compound  functional  remark  harmonic specific heat at 100 K [J/g·K]  harmonic specific heat at 150 K [J/g·K]  harmonic specific heat at 200 K [J/g·K]  harmonic specific heat at 250 K [J/g·K]  harmonic specific heat at 300 K [J/g·K]  harmonic specific heat at 400 K [J/g·K]
glassy Al$_{2}$O$_{3}$-Y$_{2}$O$_{3}$ (molar ratio 77:23)  r²SCAN+rVV10  a learned potential made the glass  0.213  0.354  0.475  0.572  0.648  0.751